DFT results

diffusion of the pair of substitutional S and a vacancy on Ni sites along the (101) twin boundary in MnP-type NiSi | RPBE (remark: not checked against measurements) | segregation energy relative to the same defect in bulk NiSi (negative = favourable): -1.48 eV